DFT results

* NaAgMgSiTe4 (I-4): DFT-LDA (remark: doubtful: it includes the strain energy of another functional's geometry) formation energy -0.37 eV per atom
* monoclinic ordered CuAlSe0.5S0.5Te (C2), uniaxially strained by +3% along [010], zero transverse strain: Hartree-Fock calculated band gap 7.77 eV
* cubic Cu3AuSn4Sb4 (P-43m): LDA (VWN) (remark: doubtful: it includes the strain energy of another functional's geometry) energy of mixing from AuSnSb and CuSnSb in the F-43m structure 9.424 meV/atom
* Sr3CoO6 (C2/m), on the lattice of Ba3CoO6: PBEsol+SOC net magnetic moment 0.30 μB per atom